Calculations on Si on Zr's site next to Ti on Zr's site in monoclinic ZrO2 (P21/c) (in its lowest form at each charge) with HSE06 (remark: not checked against measurements) yield a minimum principal component of the elastic dipole tensor for q = 0 (positive = expansive) of -13.2 eV, an intermediate eigenvalue of the elastic dipole tensor in charge state 0 (positive for lattice expansion) of -6.3 eV and a maximum eigenvalue of the elastic dipole tensor Pij for q = 0 (positive = expansive) of 3.1 eV.

Calculations on H2O* → OH* + H* on Ir(111) precovered with 7.8 CO/nm² (1.03 nm² cell) with rev-vdW-DF2 (remark: this method missed its lab check on clean surfaces' barriers; the layer rearranges into a higher form than its reference, and a lower one may exist; it binds differently on the clean surface) yield a transition-state destabilisation relative to the clean surface, both energies referenced to the gas (positive = less stable) of 0.32 eV.

Calculations on an O atom (bonded to 3 In and 1 Zn; 3.04 Å from the defect) at interstitial H (charge -1; as a hydroxyl; nearest metals Zn at 2.3 Å, In at 2.5 Å, Zn at 2.5 Å, In at 2.7 Å and In at 3.0 Å) in amorphous In-Ga-Zn oxide (In:Ga:Zn = 3:1:1) with HSE06 on r²SCAN geometries (remark: such values missed their lab check; a learned potential made the glass; metals trap two of the electrons, and in HSE06 such forms are almost never as stable as charge +1) yield a ¹⁷O quadrupole coupling constant (C_Q) of 1.41 MHz.

With optB88-vdW//rev-vdW-DF2, we obtain for the SiH3SiH2 adsorbate on Mo(110) precovered with acetylacetonate (acac) at an areal density of 2.3 nm⁻² (1.75 nm² cell, acac: acetylacetonate) (remark: the same calculation in rev-vdW-DF2 missed its lab check on clean surfaces; an adsorbed state may be short-lived; the layer has a lower arrangement that the search missed) a formation energy referenced to gas-phase SiH4 and H2 of -1.73 eV.

With r2SCAN, we obtain for an O atom (bonded to 1 In and 3 Zn; 3.52 Å from the defect) at an O vacancy holding two H (charge +2; as one H on metal and a hydroxyl; the missing O was bonded to 2 In and 2 Zn; nearest metals In at 1.9 Å, Zn at 2.1 Å, Zn at 2.2 Å, Ga at 3.1 Å and In at 3.2 Å) in amorphous oxide with a metal composition of In:Ga:Zn = 1:1:4 (remark: such values missed their lab check; a learned potential made the glass) a ¹⁷O quadrupole coupling constant (C_Q) of 2.50 MHz and a η (EFG) of 0.28.

With r2SCAN, we obtain for the nitrogen–hydrogen complex (N(C)–H(i)) in zinc blende SiC (3C polytype, charge 0, C2v symmetry, atom: the defect's N, with 4 Si and 1 H as neighbours) an on-site force constant along the stiffest axis (all other atoms fixed) of 21.3 eV/Å², a middle eigenvalue of the on-site force-constant matrix with all other atoms held fixed of 21.1 eV/Å² and an on-site IFC (softest axis, other atoms fixed) of 16.1 eV/Å².

Calculations on Ni(iPr-dad)2 adsorbed on Ni/Si-terminated NiSi(010) (axes b < a < c) (iPr-dad: 1,4-diisopropyl-1,4-diazabutadiene) with r²SCAN+rVV10//rev-vdW-DF2 (remark: the same calculation in rev-vdW-DF2 missed its lab check) yield an energy of adsorption (negative = exothermic) of -3.89 eV and an E_f (vs. Ni(s), CH4(g), NH3(g), H2(g)) of 13.99 eV.

With r²SCAN+rVV10, we obtain for the reaction Zn-O + H2 → Zn-H + H-O of one molecule with one Zn-O bond in a-ZnSnO3 (at one 1.99 Å bond picked as typical, with the attacked Zn bonded to 4 O, and the leaving O to 4 Zn at angles of 90°, 109° and 113° to the bond) (remark: a learned potential made the glass) a calculated band gap Eg at Γ of the pristine host (no molecule present) of 1.24 eV and a calculated Γ-point band gap of the supercell in the pre-reaction complex of 1.32 eV.